amorphous SiO2 with 4.1 OH per nm², etch step (*O)3SiF + HF(g) + NH3(g) → (*O)2SiF2 + *OH + NH3(g) (HF breaking the Si-O back bond, with NH3 as the proton's relay), at a site where one Si atom starts bonded to F at 1.59, O at 1.60, O at 1.63, O at 1.63 Å, 1.45 nm² cell
functional: rev-vdW-DF2//r2SCAN+rVV10
remark: not checked against measurements; a proton is already shared or passed in the adsorbed state; one patch of a glass that a learned potential made; one site of one small amorphous model; the reference surface relaxed to a lower form; the surface is metastable, as it has a lower form
coadsorption energy of the two molecules before reaction (negative = bound): -1.68 eV

β-Si$_{3}$N$_{4}$(0001) with surface group densities of 6.0 nm⁻² for NH$_{2}$ and 6.0 nm⁻² for NH, etch step (*N)2(*NH)Si(OCH3) + HF(g) + H2O(g) → (*N)2(*NH)SiF + CH3OH(g) + H2O(g) (HF replacing OCH3, with H2O as the proton's relay), 1.50 nm² cell
functional: rev-vdW-DF2//r2SCAN+rVV10
remark: not checked against measurements; a proton is already shared or passed in the adsorbed state
coadsorption energy E$_{coads}$ of both reactant molecules (negative = bound): -1.40 eV